the reaction cyclo[CH2CH2CH2CHCHCH]* → chd* + H* on Ni(111), chd: 1,3-cyclohexadiene by harmonic transition-state theory on optB88-vdW//rev-vdW-DF2 (remark: the same calculation in rev-vdW-DF2 missed its lab check on barriers) → log10(k_1/s⁻¹), forward step, T = 200 °C 7.4, log10(k_1/s⁻¹), forward step, T = 300 °C 8.4, log10(k_1/s⁻¹), forward step, T = 400 °C 9.1, 300 °C reverse rate constant per site at unit coverages, log10(k/s⁻¹) 7.0
an isolated pair of neutral N and Ni atoms, lowest electronic state found, the interaction energy over the bare nuclei's repulsion by scalar-relativistic r²SCAN (remark: not checked against measurements) → screening function at an interatomic distance of 0.4 Å 0.112, screening function at an interatomic distance of 0.45 Å 0.0887, screening function at an interatomic distance of 0.5 Å 0.0691, screening function at an interatomic distance of 0.6 Å 0.0420, screening function at an interatomic distance of 0.7 Å 0.0261, screening function at an interatomic distance of 0.8 Å 0.0166
isolated neutral I–Cs diatomic system, lowest-energy state found, with respect to the isolated atoms by scalar-relativistic r²SCAN (remark: not checked against measurements) → interatomic potential at 2.4 Å 0.474 eV, interatomic potential at 2.6 Å -1.742 eV, interatomic potential at 2.8 Å -2.923 eV
Ni in place of one Cu atom 2.5 Å below the Cu(110) surface by rev-vdW-DF2 → Ni height above the topmost atoms of the clean surface -2.47 Å, Ni off-centering distance 0.00 Å, r(Ni–nearest Cu) 2.45 Å, Bader charge on Ni -0.07 e, maximal displacement magnitude among host atoms 0.02 Å
gaseous SOF2, name: thionyl fluoride by ωB97M-V//ωB97X-D3(BJ) → sulfur 3p content of the orbital containing the added electron in the relaxed negative ion 56 %, oxygen 2p content of the orbital containing the added electron in the relaxed negative ion 30 %, fluorine 2p content of the orbital containing the added electron in the relaxed negative ion 11 %, r_rms of the extra electron's orbital in the relaxed anion 1.4 Å
GaP(110) (clean surface), reaction Al(CH3)3(g) → Al(CH3)2* + CH3* (dissociative adsorption; Al(CH3)2 goes to the P atom and CH3 to the Ga atom) at two bonded surface atoms (bare Ga and bare P), 1.25 nm² supercell by r²SCAN+rVV10 (remark: charges from the smooth valence density) → Bader charge on the reacting P atom in the transition state -1.24 e, Bader charge on the reacting Ga atom in the transition state 0.96 e, Bader charge on the reacting Al atom in the transition state 2.23 e, Bader charge on the reacting C atom in the transition state -0.52 e
gas-phase reaction Ru(PhEt)(chd) → Ru(PhEt) + chd, PhEt: ethylbenzene, chd: 1,3-cyclohexadiene by CCSD(T)//PBE0-D3(BJ) (remark: not checked against measurements) → molar reaction enthalpy at 298 K 379.4 kJ/mol
gaseous BMe2Cl, name: chlorodimethylborane by r²SCAN-D4//ωB97X-D3(BJ) → adiabatic ionization potential 9.93 eV